Computed values

When BaSr₃Ti₄O₁₂ [P4/mmm] is calculated with hybrid DFT (HSE06), the ρ is 5.42 g cm⁻³ and the energy relative to competing phases is 4 meV per atom. When Cd₂GeS₄ [I4̄2m] is calculated with r²SCAN+rVV10, the ρ is 4.08 g cm⁻³, the energy relative to competing phases is 6 meV per atom and the cohesive energy (E_coh) is 3.34 eV/atom. When SrLaSi₄ [I4̄m2] is calculated with DFT (r2SCAN), the ρ is 4.19 g cm⁻³, the energy relative to competing phases is -8 meV per atom, the cohesive energy (E_coh) is 4.64 eV/atom and the electronic density of states at the Fermi level N(E_F) is 0.30 per eV per atom. When Ba₂V₃O₉ [P2₁] is calculated with r²SCAN+U, the ρ is 4.54 g cm⁻³ and the energy relative to competing phases is -1 meV per atom. When Mg₃MoO₆ [R3̄] is calculated with DFT (r2SCAN), the ρ is 4.07 g cm⁻³, the energy relative to competing phases is 61 meV per atom and the cohesive energy (E_coh) is 5.40 eV/atom. When Ca₃IrSi₃ [Cmcm] is calculated with DFT (r2SCAN), the ρ is 4.52 g cm⁻³, the energy relative to competing phases is 50 meV per atom, the cohesive energy (E_coh) is 4.61 eV/atom and the electronic density of states at the Fermi level N(E_F) is 0.43 per eV per atom. We ran optB86b-vdW on Nb₃MoS₈ [Pm] and found that its ρ is 4.64 g cm⁻³, its energy relative to competing phases is 13 meV per atom and its electronic density of states at the Fermi level N(E_F) is 0.67 per eV per atom. In the lab, Ba2ZnGe2OS6 (P-421m) shows a density of 3.74 g/cm³ (tetragonal, experimental, direct measurement). When melilite-type Ba₂ZnGe₂OS₆ is calculated with r²SCAN+rVV10, the ρ is 3.89 g cm⁻³, the energy relative to competing phases is -9 meV per atom and the cohesive energy (E_coh) is 4.44 eV/atom. We ran rev-vdW-DF2 on Ga₃AsTeSe₂ [Cm] and found that its ρ is 5.10 g cm⁻³ and its energy relative to competing phases is 17 meV per atom. When Sr₃PuO₆ [R3̄] is calculated with DFT (r2SCAN), the ρ is 5.79 g cm⁻³, the energy relative to competing phases is -20 meV per atom and the cohesive energy (E_coh) is 5.64 eV/atom. When Ga₃AlP₄ [P4̄3m] is calculated with DFT (r2SCAN), the ρ is 3.67 g cm⁻³, the energy relative to competing phases is 3 meV per atom and the cohesive energy (E_coh) is 3.78 eV/atom. We ran DFT (r2SCAN) on gadolinium borate [C2/c] and found that its ρ is 6.34 g cm⁻³, its energy relative to competing phases is -76 meV per atom and its cohesive energy (E_coh) is 7.06 eV/atom.